Calculated properties

* LiF (100), top Li atom (originally bonded to 5 F) carrying 1 Cl (the surface has 1 F fewer), 1.18 nm² surface cell: r²SCAN+rVV10 q_Bader(Li) 0.91 e, distance the Li atom is displaced outwards 0.09 angstrom, shortest lithium–surface bond length 1.88 angstrom, number of remaining Li–surface bonds 4